DFT results

DFT (r2SCAN) predicts that the (110) surface plane of Y$_{2}$NiZn [Fm$\bar{3}$m] (7.3 Å slab) has a density of states within about 0.2 eV of the Fermi level of 0.869 states/eV per atom.
SevenNet-0 (machine-learned potential) gives Pb3SnTeSSe2 [C2/m] a formation energy of -0.48 eV per atom.
SG4 gives the (10$\bar{1}$1) surface plane of RuIr$_{3}$ [P6$_{3}$/mmc] (9.6 Å slab) a density of states within about 0.2 eV of the Fermi level of 1.190 states/eV per atom.
DFT (PBEsol) gives an In atom occupying an Al lattice site in NiCu$_{2}$Al [P4/mmm] (1 out of 8) a substitution energy of 1.23 eV.
DFT (PBEsol) gives the (0001) surface of hexagonal LaH3O3 [P63/m] (5.7 Å film) an electron affinity of 1.53 eV.
rVV10 predicts that a 2D sheet of Sn$_{4}$PtS$_{8}$Se$_{2}$ [Cm] (layer count 2) (remark: doubtful: the reference from which the result counts may be unsound) has an electron affinity of 5.30 eV.
DFT-LDA gives ordered LiMg$_{0.5}$Cd$_{1.5}$ScTe$_{4}$ [C2] (remark: doubtful: it includes the strain energy of another functional's geometry) a formation energy of -0.68 eV per atom.
DFT (PBEsol) predicts that the (100) surface of CaRh2GaSi [P4/nmm] (6.2 Å film) has a density of states within about 0.2 eV of the Fermi level of 0.441 states/eV per atom.